A Ga atom (neighbours O at 1.84, 1.84 and 1.86 Å; H at 1.56 Å; nearest metal Ga at 3.04 Å; 1.56 Å from the defect) at an O vacancy holding one H (charge 0; as H on metal; the missing O was bonded to 4 Ga; nearest metals Ga at 1.7 Å, Ga at 2.2 Å, Ga at 2.2 Å, Ga at 2.3 Å and Ga at 3.4 Å) in amorphous Ga2O3 was studied in r2SCAN (remark: not checked against measurements; a learned potential made the glass; this method's Ga and In couplings were 30 to 70% too small in two measured radicals; the isotropic part lacks core polarization; this form is never the stable one in HSE06), where its A_iso(⁶⁹Ga) equals 166 MHz, its smallest-magnitude principal component of the ⁶⁹Ga HFC tensor equals 158 MHz, its intermediate-magnitude ⁶⁹Ga A-tensor principal component equals 158 MHz and its largest-magnitude principal value of the ⁶⁹Ga hyperfine tensor equals 183 MHz.